TiN (100), bare, reaction C4H7O* + H2O → butanal + OH* at a full inhibitor layer of butanal (bound by butanal → C4H7O* + ½ H2; 5.6 per nm²), 1.78 nm² supercell, gas pressure 10 Pa by transition-state theory on optB88-vdW//r²SCAN+rVV10 (remark: r2SCAN+rVV10 missed its lab check on layers' densities and losses) => base-10 logarithm of the reactive sticking coefficient, 250 °C -0.1